Calculated properties

The band of the C-C stretch of CH bonded to two C and Hf (the lower in wavenumber of 2 such; one mode per cell) at the reacting site after the step O-Hf(C5H5)(NMe2)2* → O-HfH(C5H5)(NMe2)* + MeN=CH2 (earlier: HfCp(NMe2)3 binds at O-H and loses NMe2 as HNMe2) on α-cristobalite SiO2(101) with 4.9 single silanols per nm² (1.6 nm² cell) was studied in r²SCAN+rVV10 (remark: not checked against measurements; the product may have lower forms), where its infrared intensity (per cell, field normal to the surface) equals 0.3 km/mol.
Within hybrid DFT (HSE06), a Sr-on-La substitution next to a vacancy on the O sublattice in hexagonal La2O3 (charge 0, spin 1/2, on the O site with 6 La at a mean 2.73 Å, about Cs symmetry, nucleus: La with 6 O at 2.30 to 2.72 Å, with the most spin) (remark: the isotropic part lacks core polarization) is found to have a principal ¹³⁹La hyperfine value (smallest in size) of 117 MHz, a principal ¹³⁹La hyperfine value (middle in size) of 118 MHz and a principal ¹³⁹La hyperfine value (largest in size) of 187 MHz.
A Ge-on-Hf substitution in HfZrO4 (Pc) (net spin moment: 1 μB for charge +1, 0 μB for charge 0) was studied in DFT (r2SCAN) (remark: such energies were too low in their lab check), where its vertical emission energy if radiative (electron capture at charge +1) equals 3.22 eV.
Within hybrid DFT (HSE06), a Sn-on-Hf substitution next to a W-on-Hf substitution in baddeleyite-type HfO2 (charge -2, spin 1, about C1 symmetry, nucleus: O with 3 Hf at 2.08 to 2.35 Å and 1 W at 2.21 Å, 2.21 Å from the atom with the most spin) is found to have a principal ¹⁷O hyperfine value (smallest in size) of 0.54 MHz, a principal ¹⁷O hyperfine value (middle in size) of 3.07 MHz, a principal ¹⁷O hyperfine value (largest in size) of -4.99 MHz and a core-polarization part of the isotropic ¹⁷O hyperfine coupling of 0.70 MHz.
Migration of the Mn interstitial in hexagonal VN (P-6m2) was studied in optB86b-vdW on r²SCAN geometries (remark: not checked against measurements; a lower path may be missing), where its migration barrier (along [001]) equals 1.71 eV, its upper bound on the migration barrier (in all three dimensions) equals 2.16 eV and its solution energy at the highest saddle (against bulk Mn) equals 9.29 eV.
Within hybrid DFT (HSE06), a Ge-on-Y substitution next to a vacancy on the O sublattice in C-type Y2O3 (charge 0, spin 1/2, on the Y site with 6 O at a mean 2.28 Å, about C1 symmetry, nucleus: O with 4 Y at 2.21 to 2.35 Å, 3.86 Å from the atom with the most spin) (remark: this charge is never the stable one) is found to have a principal ¹⁷O hyperfine value (smallest in size) of -8.42 MHz, a principal ¹⁷O hyperfine value (middle in size) of -9.09 MHz, a principal ¹⁷O hyperfine value (largest in size) of -16.9 MHz and a core-polarization part of the isotropic ¹⁷O hyperfine coupling of 1.78 MHz.
the reaction chd* → cyclo[CH2CHCHCHCHCH]* + H* on Rh(111) precovered with 1.9 (EtCp) per nm² (1.57 nm² cell, chd: 1,3-cyclohexadiene) was studied in RPBE//rev-vdW-DF2 (remark: the clean surface's cell may differ in width; the clean surface's value is doubtful), where its energy of the transition state less that on the clean surface, both relative to the gas equals 0.62 eV.
layered hexagonal (held flat) AlN with Ca on 8.33% of the cation sites and Sn on 8.33% of the cation sites (stress-free, one quasi-random Al40Ca4Sn4N48 cell) was studied in DFT (r2SCAN) (remark: not checked against measurements), where its lattice constant a equals 3.381 Å and its lattice constant c equals 4.303 Å.
Within ωB97X-D3(BJ), the product-side complex in the gas-phase protolytic ligand exchange IrF6 + PH3 → Ir(PH2)F5 + HF (quartet PES) is found to have a H-F distance (bond that the reaction forms) of 0.96 Å and a H-F Mayer bond order (bond that the reaction forms) of 0.85.
Within rev-vdW-DF2, the fragmentation of surface-bound Al(N(CH3)2)Cl into AlCl and N(CH3)2 adsorbates on the aluminum-terminated (100) facet of NiAl (remark: this method puts whole depositions too far uphill) is found to have a reaction energy (each species adsorbed separately) of -0.14 eV.
Within r²SCAN with a full core hole, an O atom (neighbours Zn at 1.85 Å (which has 4 O), Zn at 1.92 Å (5 O), Zn at 2.07 Å (4 O), In at 2.13 Å (5 O)) in amorphous InGaZnO4 (cooled at 3 K/ps) (defect-free, quenched sample 6, 1 eV broadening, energy scale calibrated to ZnO's measured peak) (remark: such values missed their lab check; a learned potential made the glass) is found to have an onset of the O K-edge absorption (where the cross-section reaches 0.25 Mb) of 532.20 eV, a centroid of the O K-edge absorption (over 528 to 548 eV) of 538.78 eV, a peak energy of the O K-edge absorption (1st of 3 peaks) of 533.5 eV, a peak energy of the O K-edge absorption (2nd of 3 peaks) of 535.3 eV and a peak energy of the O K-edge absorption (3rd of 3 peaks) of 537.6 eV.
Cobalt as a solute on the (0001) face of hexagonal Ru (P6_3/mmc) (non-reconstructed (01-19) vicinal with terraces of mean width 10.5 Å bounded alternately by A and B steps, Co adatoms decorating the close-packed A step (square-faceted riser) at a line density of 1 per 8.1 Å) was studied in DFT (PBEsol), where its height above the unrelaxed step edge equals -0.26 Å, its offset from the unrelaxed step edge towards the lower terrace equals 2.11 Å and its shortest Co-Ru distance equals 2.37 Å.